DFT results

A surface Ir atom (bonded to 9 Ir, and to O of the adsorbate; level with the adsorbate-free surface's top heavy atom) beside reacted SOCl2 (split into OS (on Ir) and 2 × Cl (on Ir)) on bare Ir(111) surface (θ = 0.98 nm⁻²) was studied in RPBE ΔSCF on r²SCAN+rVV10 geometries (remark: other products may be lower), where its binding energy Eb of the iridium 4f7/2 level with respect to the Fermi energy after calibration to one experimental line equals 60.67 eV and its XPS chemical shift of Ir 4f7/2 from the substrate component equals -0.13 eV.